Crystal	Symmetry	Theory	Optical dielectric constant (real part, 633 nm)	Im(ε) at 633 nm
Pd7AuSe2	I4/mmm	DFT (r2SCAN)	-4.0	22
Ca3RhIn2	C2/c	DFT (r2SCAN)	-2.4	16
FeNb3S6	P6_322	DFT (r2SCAN)	13	5.3
Au9Ga2Bi	P6/mmm	DFT (r2SCAN)	-20	21
ordered BaAg2In1.5Ga0.5	P-4m2	DFT (r2SCAN)	-13	13
CaPd9Sb2	P4/mmm	DFT (r2SCAN)	-4.9	26
YNiCu	P-6m2	DFT (r2SCAN)	-5.2	21
LaIr3Sn2	P6/mmm	DFT (r2SCAN)	-3.9	18
AgZnSn	I4/mmm	DFT (r2SCAN)	-23	22
Y5AsSe4	Immm	DFT (r2SCAN)	-2.5	1.6
MgHfB4	P6/mmm	DFT (r2SCAN)	2.6	11
CaPdPt2Si2	P-3m1	DFT (r2SCAN)	-6.1	11